Computed values

[r²SCAN+D4] GaAlSe₃ (Cmc2₁) (remark: doubtful: it includes the strain energy of another functional's geometry): energy of formation = -0.83 eV/atom
[DFT-LDA] MnGeCl4 (C2/m), sheet, 1 layer (remark: doubtful: it includes the strain energy of another functional's geometry): energy of formation = -0.94 eV/atom
[r2SCAN meta-GGA] NiAgCu₂ (R3m): energy of formation = 0.17 eV/atom
[MACE-MPA-0 (machine-learned potential)] Sr₂Rh₃Sb₄ (Fmmm): energy of formation = -0.64 eV/atom
[BLYP+D3] Na₇LiO₈ (C2/m) (remark: doubtful: it includes the strain energy of another functional's geometry): energy of formation = -1.53 eV/atom
[PET-MAD-S 1.6 (machine-learned potential)] Ti4In (Immm): energy of formation = -0.12 eV/atom
[DFT-LDA] CaBi₂O₄ (C2/m) (remark: doubtful: it includes the strain energy of another functional's geometry): energy of formation = -2.05 eV/atom
[DFT-LDA] ZrPt₅Zn₄ (P4/mmm) (remark: doubtful: it includes the strain energy of another functional's geometry): energy of formation = -0.64 eV/atom